DFT results

Task: estimate the a mean-field microkinetic model on RPBE//rev-vdW-DF2 (worse than guessing on published processes) result for thermal-mode ALD Mo on Mo(110) (precursor: MoO₂I₂, co-reactant: Zn(C₂H₅)₂) (doses: 10 Pa for 2 s then 100 Pa for 10 s, with 5 s purges) (remark: this model missed its lab check; saturation is unsure, as dense layers rebuild the surface; no growth of Mo; that may be false, as this functional puts deposition too far uphill).
Answer: net Mo gain per ALD cycle at a substrate temperature of 200 °C 0.00 atoms/nm², net Mo gain per ALD cycle at a substrate temperature of 300 °C 0.00 atoms/nm² and net Mo gain per ALD cycle at a substrate temperature of 400 °C 0.00 atoms/nm²